DFT results

- ZrMo₄Se₁₀ (zirconium molybdenum selenide) [#164]: rVV10 ΔE_f -0.51 eV atom⁻¹
- HfTaSnS₆ (hafnium tantalum tin sulfide) [#8]: r2SCAN+rVV10 ΔE_f -1.20 eV atom⁻¹
- Na₂TaBiO₆ (sodium tantalum bismuth oxide) [#146]: DFT (LDA) (remark: doubtful: it includes the strain energy of another functional's geometry) ΔE_f -2.24 eV atom⁻¹
- ordered Cd₀.₅Zn₀.₅Pd [#225]: optB88-vdW ΔE_f -0.42 eV atom⁻¹
- Al4B3P7 [Imm2]: PET-OMat-S (machine-learned potential) ΔE_f -0.34 eV atom⁻¹
- intermetallic IrCo₆Pt [#187]: BEEF-vdW (remark: doubtful: it includes the strain energy of another functional's geometry) ΔE_f 0.00 eV atom⁻¹
- ScIn₂Al₂Sb₅ (scandium indium aluminum antimonide) [#160]: DFT-PBEsol ΔE_f -0.13 eV atom⁻¹
- ordered MnAl₀.₅Ga₀.₅ [#123]: RPA@PBEsol (remark: doubtful: it includes the strain energy of another functional's geometry) ΔE_f -0.15 eV atom⁻¹